Calculated properties

GeSn3O4 (space group P4mm)
functional: rVV10
density: 5.751 g/cm³
mean distance to the nearest neighbour: 2.215 Å
lattice constant a: 3.834 Å
lattice constant c: 9.680 Å
mean distance from the Ge site to its 4 nearest neighbours: 2.152 Å

TaAl2 (space group P6/mmm)
functional: PBE
density: 7.960 g/cm³
mean distance to the nearest neighbour: 2.663 Å
lattice constant a: 4.504 Å
lattice constant c: 2.790 Å
mean distance from the Al site to its 3 nearest neighbours: 2.600 Å

Sn2Al5 (space group I4/mmm)
functional: PBEsol
density: 4.530 g/cm³
mean distance to the nearest neighbour: 2.915 Å
lattice constant a: 3.025 Å
lattice constant c: 29.83 Å
mean distance from the Sn site to its 12 nearest neighbours: 3.117 Å

CuAuNiGa (space group F-43m)
functional: PBE
density: 11.66 g/cm³
mean distance to the nearest neighbour: 2.620 Å
lattice constant a: 6.050 Å
mean distance from the Au site to its 8 nearest neighbours: 2.620 Å